Simulation summary

InGaZnO4 (space group P2/m), interstitial F, with its cations ordered, net spin 1 μB at charge 0 and 0 μB at charge -1 by r²SCAN (remark: such energies were too low in their lab check) => vertical luminescence energy for conduction-band electron capture, initial defect charge 0 0.12 eV, E_abs for hole photoemission to the valence band from q = 0 (vertical) 1.67 eV
monoclinic hafnia (space group P21/c), tin-vacancy pair (SnHf–VO), oxygen site having 3 hafnium neighbours, mean distance 2.08 Å, excess of spin-up over spin-down worth 0 μB at charge +2 and 1 μB at charge +1, charge +1 relaxed to a metastable form by DD-r2SCAN (remark: one charge is never the lowest (negative U); the host also self-traps holes; such values missed their lab check) => vertical PL energy, valence band hole captured by the defect at q = +1 2.16 eV, E_abs for hole photoemission to the valence band from q = +2 (vertical) 5.43 eV
4H-SiC (space group P63mc), Mg on Si's site, on the quasi-cubic site of Si, net spin 1 μB at charge -1 and 0 μB at charge -2 by r²SCAN (remark: such energies were too low in their lab check) => vertical luminescence energy for conduction-band electron capture, initial defect charge -1 1.43 eV, vertical absorption energy for exciting an electron from the defect at charge -2 to the conduction band 1.93 eV, vertical PL energy, valence band hole captured by the defect at q = -2 0.68 eV, E_abs for hole photoemission to the valence band from q = -1 (vertical) 1.17 eV
β-gallium(III) oxide (space group C2/m), interstitial nitrogen atom (N_i), total spin moment of 0 μB in the +3 charge state and 1 μB in the +2 charge state, with a metastable structure in the +3 charge state by r²SCAN (remark: the same atoms are lower as another defect; such energies were too low in their lab check) => vertical luminescence energy for conduction-band electron capture, initial defect charge +3 1.14 eV
HfZrO4 (space group Pc), Pt on Hf's site, net spin 1 μB at charge -3 and 0 μB at charge -4 by DD-r2SCAN (remark: it has rearranged away from the named sites; one charge is never the lowest (negative U); such values missed their lab check) => vertical luminescence energy for conduction-band electron capture, initial defect charge -3 0.60 eV, vertical absorption energy for exciting an electron from the defect at charge -4 to the conduction band 3.76 eV
wurtzite gallium nitride (space group P63mc), gallium-site mercury (HgGa), M_tot = 1 μ_B at q = 0, M_tot = 0 μ_B at q = -1 by r²SCAN (remark: such energies were too low in their lab check) => vertical luminescence energy for conduction-band electron capture, initial defect charge 0 1.70 eV, E_abs for hole photoemission to the valence band from q = 0 (vertical) 0.67 eV
diamond (carbon), nickel at a substitutional site (NiC), M_tot = 0 μ_B at q = +2, M_tot = 1 μ_B at q = +1 by DD-r2SCAN (remark: such values missed their lab check) => vertical luminescence energy for conduction-band electron capture, initial defect charge +2 5.00 eV, vertical absorption energy for exciting an electron from the defect at charge +1 to the conduction band 5.49 eV, vertical PL energy, valence band hole captured by the defect at q = +1 0.10 eV, E_abs for hole photoemission to the valence band from q = +2 (vertical) 0.59 eV
diamond cubic silicon, sulfur at a substitutional site (SSi), M_tot = 1 μ_B at q = +1, M_tot = 0 μ_B at q = 0 by r²SCAN (remark: such energies were too low in their lab check) => vertical luminescence energy for conduction-band electron capture, initial defect charge +1 0.18 eV, vertical absorption energy for exciting an electron from the defect at charge 0 to the conduction band 0.21 eV, vertical PL energy, valence band hole captured by the defect at q = 0 0.56 eV, E_abs for hole photoemission to the valence band from q = +1 (vertical) 0.60 eV